We ran BLYP on neutral P_{In} (site 2 of 2) in In2Al2PAs3 (P3m1, trigonal) (32-atom supercell, elemental reference states) (remark: doubtful: it includes the strain energy of another functional's geometry) and found that its defect formation energy is 1.55 eV.

We ran HSE06 on AuAg2In(100) surface (I4/mmm, tetragonal) (film thickness 4.1 Å) and found that its computed band-gap energy is 0.00 eV.

We ran r²SCAN+rVV10 on a nanosheet of SnS2 (R-3m, rhombohedral) (thickness of 3 layers) and found that its EA is 5.23 eV. In experiments on SnS2 (P-3m1), the electron affinity is 4.24 eV.

We ran HSE06 on Ti6TaMoCu4 (I4/mmm, tetragonal) and found that its computed band-gap energy is 0.00 eV.

We ran r²SCAN on HgPb3Te4 (Pm-3m, cubic) and found that its incompressibility is 42 GPa.

When Zr6IrBiSb (P-6) is calculated with PBEsol, the computed band-gap energy is 0.00 eV.

We ran rev-vdW-DF2 on neutral V_{Zn} in BaZnAl3 (I4mm, tetragonal) (45 atoms per supercell) and found that its electronic density of states near the Fermi level (within about 0.4 eV) is 0.370 states/eV per atom.

When the (100) surface of Sc2Pd2Ag (P4/mbm) (14.7 Å film) is calculated with PBEsol, the vacuum work function is 3.51 eV.

When Mn3Fe4Co (Pmm2, orthorhombic) is calculated with PBEsol (remark: doubtful), the electronic density of states near the Fermi level (within about 0.4 eV) is 1.194 states/eV per atom, the spin polarization near the Fermi level is 0.46 %, the G_H is 179.9 GPa, the Young's modulus (Voigt–Reuss–Hill average) is 442.9 GPa, the highest zone-center phonon frequency of the computed cell is 318.6 cm^-1 and the largest local spin magnetic moment μ_spin is 0.855 μ_B.

When Ca3CuIn3Si2(10-10) surface (P-62m, hexagonal) (film thickness 18.7 Å) is calculated with HSE06, the computed band-gap energy is 0.00 eV.

When La8Zn(110) surface (I4/mmm, tetragonal) (film thickness 22.6 Å) is calculated with HSEsol, the electronic density of states near the Fermi level (within about 0.2 eV) is 1.072 states/eV per atom.

We ran MACE-MPA-0 (machine-learned potential) on Fe3Co6Ni2Pd4 (Cm) and found that its G_H is 72.26 GPa, its Young's modulus (Voigt–Reuss–Hill average) is 190.1 GPa, its highest zone-center phonon frequency of the computed cell is 230.3 cm^-1, its VRH Poisson's ratio is 0.316, its longitudinal sound velocity v_l (polycrystalline) is 5.353 km/s and its shear sound speed (polycrystalline) is 2.779 km/s.

We ran PBEsol on neutral V_{Ga} in SrPtGa (P-6m2, hexagonal) (24-atom supercell, elemental reference states) (remark: doubtful) and found that its defect formation energy is 1.57 eV.

We ran BEEF-vdW on a (001)-oriented film of TaPt2 (~10 Å thick) and found that its electronic density of states near the Fermi level (within about 0.2 eV) is 0.593 states/eV per atom.

We ran HSE06 on In_{Si} in Li4Ca2MgSi2N6 (C2/m, monoclinic) (1-in-4 replacement) and found that its computed largest eigenvalue gap in the neighborhood of the Fermi level is 3.421 eV, its computed electronic gap between occupied and empty levels is 0.233 eV, its total spin magnetic moment of the cell is 1 μ_B and its largest local spin magnetic moment μ_spin is 0.285 μ_B.

We ran HSEsol on Ir7Rh (Fm-3m, cubic) and found that its electronic density of states near the Fermi level (within about 0.4 eV) is 0.737 states/eV per atom.